[r²SCAN] Re3S4Br (space group P21/c): mean Bader charge (Re) = 0.99 e, mean Bader charge (S) = -0.63 e, mean Bader charge (Br) = -0.45 e